DFT results

Nb3Mn3ZnSi2 (P-62m), (10-10) surface by r2SCAN -> surface energy 2.24 J/m2
YFeAl$_{2}$ (Cmcm, No. 63), double counting: fixed, bands: r2scan, kelvin: 600 by r2SCAN+DMFT at 600 K with a fixed double counting, paramagnetic -> paramagnet's gap by DMFT 0.0 eV, paramagnet's largest lasting local moment along one axis by DMFT 0.81 μB, largest instantaneous local moment along one axis by DMFT 1.88 μB
EuNi3N3 (C2/c) by r2SCAN+rVV10 -> formation energy -0.28 eV/atom
Cs2Cu3BeF10 (R3m) by a learned potential, on a structure that the potential relaxed and DFT didn't -> volume by a learned potential, on a structure that it relaxed and DFT didn't 15.04 Å³ per atom, formation energy by a learned potential, on a structure that it relaxed and DFT didn't -2.501 eV per atom, energy above rivals by a learned potential, on a structure that it relaxed and DFT didn't -1 meV per atom